Computed values

Calculations on ZrWMo2N4 in P2/m (+3% uniaxial strain along [010]) with DFT (PBEsol) yield a density of states within about 0.2 eV of the Fermi level of 0.448 states/eV per atom, an energy relative to the unstrained cell of 11.28 meV/atom and a uniaxial stress, positive in tension of 11.44 GPa.
Calculations on hexagonal CdSe with PET-OMAD-S (machine-learned potential) yield a lowest optical phonon at the zone centre (negative if imaginary) of 31.75 cm⁻¹.